Computed values

r2SCAN with a full core hole predicts that an O atom (neighbours Zn at 1.90 Å (which has 4 O), In at 2.08 Å (4 O), Zn at 2.16 Å (4 O), In at 2.23 Å (5 O); 3.98 Å from the defect) at an O vacancy (charge +2; the missing O was bonded to 3 In and 1 Zn; nearest metals In at 2.4 Å, In at 2.6 Å, Zn at 2.8 Å, In at 3.2 Å and Zn at 3.3 Å) in low-density a-InGaZnO<sub>4</sub> (ρ = 5.24 g/cm³) (1 eV broadening, energy scale calibrated to ZnO's measured peak) (remark: not checked against measurements; a learned potential made the glass; includes a lasting rearrangement of the glass) has a peak cross-section of the O K-edge absorption (1st of 3 peaks) of 0.95 Mb, a peak cross-section of the O K-edge absorption (2nd of 3 peaks) of 0.79 Mb and a peak cross-section of the O K-edge absorption (3rd of 3 peaks) of 0.35 Mb.